Calculated properties

Formula & Space group & Method & Superconducting temperature by isotropic Eliashberg theory [K] & experimental value \\
\hline
Th$_{3}$YC$_{3}$O & Pm$\bar{3}$m & isotropic Eliashberg theory in PBEsol & 7.3 & - \\
Th3Si4 & P-4m2 & isotropic Eliashberg theory in PBEsol & 2.1 & - \\
In$_{2}$Na & Imma & isotropic Eliashberg theory in PBEsol & 2.1 & - \\
TlMg$_{2}$Li & Fm$\bar{3}$m & isotropic Eliashberg theory in PBEsol & 0.6 & - \\
GaNbTa$_{2}$B$_{4}$ & P3m1 & isotropic Eliashberg theory in PBEsol & 0.4 & - \\
LiSn & P4/mmm & isotropic Eliashberg theory in PBEsol & 1.4 & - \\
CaLaIn2 & I4/mmm & isotropic Eliashberg theory in PBEsol & 0.0 & - \\
Ir$_{2}$SrGeAs & I4mm & isotropic Eliashberg theory in PBEsol & 0.4 & - \\
TaAu2 & Immm & isotropic Eliashberg theory in PBEsol & 0.0 & - \\
Li2PtGe & F-43m & isotropic Eliashberg theory in PBEsol & 1.3 & - \\
L12 Rh$_{3}$Zr & Pm$\bar{3}$m & isotropic Eliashberg theory in PBEsol & 0.3 & - \\
Pt$_{2}$SrB$_{2}$C & I4/mmm & isotropic Eliashberg theory in PBEsol & 0.0 & - \\
TbSc4S5 & R-3m & isotropic Eliashberg theory in r²SCAN & 0.8 & - \\
LaGeSi & I4$_{1}$md & isotropic Eliashberg theory in PBEsol & 4.1 & - \\
CuAgSe$_{2}$ & P$\bar{4}$m2 & isotropic Eliashberg theory in PBEsol & 1.2 & - \\
SnTh$_{2}$Te & R$\bar{3}$m & isotropic Eliashberg theory in PBEsol & 0.0 & - \\
Li2Ti4N5 & P-3m1 & isotropic Eliashberg theory in r²SCAN & 16.9 & - \\
Tc$_{2}$TiZr$_{2}$ & I4/mmm & isotropic Eliashberg theory in PBEsol & 9.1 & - \\
In$_{3}$Se$_{4}$ & R$\bar{3}$m & isotropic Eliashberg theory in PBEsol & 0.3 & - \\
BiNiTe & P213 & isotropic Eliashberg theory in PBEsol & 0.0 & - \\
antiperovskite SnSc$_{3}$C & - & isotropic Eliashberg theory in PBEsol & 0.0 & - \\
Ga$_{2}$Ru$_{2}$LaH & P4/mmm & isotropic Eliashberg theory in PBEsol & 9.9 & - \\
GaZrCu$_{2}$ & Fm$\bar{3}$m & isotropic Eliashberg theory in PBEsol & 0.6 & - \\
Cu$_{2}$La & P6/mmm & isotropic Eliashberg theory in PBEsol & 0.2 & - \\
WTi$_{2}$ & P$\bar{3}$m1 & isotropic Eliashberg theory in PBEsol & 12.2 & - \\
Be$_{2}$Hf & P6$_{3}$/mmc & isotropic Eliashberg theory in PBEsol & 0.0 & - \\
IrLaAs & I4$_{1}$md & isotropic Eliashberg theory in PBEsol & 4.5 & superconducting temperature 3.1 K \\
Li$_{2}$H & R$\bar{3}$m & isotropic Eliashberg theory in PBEsol & 1.7 & - \\
Pd$_{2}$NaH$_{2}$ & I4/mmm & isotropic Eliashberg theory in r²SCAN & 5.0 & - \\
Heusler InCu$_{2}$La & - & isotropic Eliashberg theory in PBEsol & 0.6 & - \\
TlSc$_{2}$C & R3m & isotropic Eliashberg theory in PBEsol & 0.4 & - \\
Nb$_{4}$TaHf & P$\bar{3}$m1 & isotropic Eliashberg theory in PBEsol & 14.1 & - \\